Simulation summary

AM05 predicts that the Cl_O defect (site 1 of 4) in orthorhombic HfW2RuO8 (#35) (1/16 substitution) (remark: doubtful: it includes the strain energy of another functional's geometry) has a substitution energy of 3.0 eV.

HSE06 gives the Ge_Al defect in monoclinic Sr2CaPt7Al2 (#12) (1/6 substitution) a substitution energy of 0.9 eV.

PBEsol predicts that the Cd_In defect (next to 2 As and 2 P) in tetragonal In3Ga2P4As (#119) (1/9 substitution) (remark: doubtful: it relaxed to a cell whose proportions differ from the given one's by over 8%) has a substitution energy of 0.8 eV.

r2SCAN gives the Te_V defect in rhombohedral Sr3V2O8 (#166) (1/4 substitution) (remark: doubtful) a substitution energy of 8.0 eV.

vdW-DF-cx predicts that the Nb_V defect (next to 4 Al, 1 Mn and 9 V) in tetragonal V4MnAl (#123) (1/16 substitution) (remark: doubtful: it includes the strain energy of another functional's geometry) has a substitution energy of 0.3 eV.

PET-OMat-S (machine-learned potential) gives the Al_In defect in CuAu-type CuInS2 (1/8 substitution) a substitution energy of -1.2 eV.

MS1 predicts that the Ge_C defect (site 2 of 6) in trigonal Ta3TiV2C6 (#156) (1/24 substitution) (remark: doubtful: it includes the strain energy of another functional's geometry) has a substitution energy of 3.9 eV.

TM predicts that the As_Bi defect (next to 8 Bi and 4 Ca) in tetragonal CaLaBi6 (#123) (1/24 substitution) (remark: doubtful: it includes the strain energy of another functional's geometry) has a substitution energy of 0.2 eV.

r2SCAN+SOC predicts that W substituting for Mo in MgMo2Si2 (P4/mbm) (1 in 12) has a substitution energy of 0.7 eV.

optB88-vdW gives W substituting for Cr in CaCrNiAs2 (I-4m2) (1 in 5) (remark: doubtful: it includes the strain energy of another functional's geometry) a substitution energy of 0.9 eV.

rVV10 predicts that the Se_S defect (site 4 of 7) in trigonal Hf3ZrS7Te (#156) (1/28 substitution) has a substitution energy of 0.6 eV.

LDA predicts that the F_O defect (4-fold site) in monoclinic KLaTi2O6 (#12) (1/18 substitution) (remark: doubtful: it includes the strain energy of another functional's geometry) has a substitution energy of 0.7 eV.